crystal & case & functional & remark & (+2/0) charge transition level above the VBM of amorphous ZrO2 [eV] \\
\hline
an O vacancy with added 2 H near the interface of amorphous ZrO2 on amorphous Al2O3 & 0.1 Å into the amorphous Al2O3 from interface 1 & TASK & one site in one model; the same calculation in HSE06 missed its lab check & 3.05 \\